First-principles data

compound; space group; system; functional; remark; average Si–C bond length over 3 bonds to the defect Si [Å]
4H-SiC; P63mc; Mg on Si's site next to Si on C's site, 4H polytype, charge +4, Cs symmetry; PBEsol at r2SCAN's lattice; further local modes may be missing; 1.845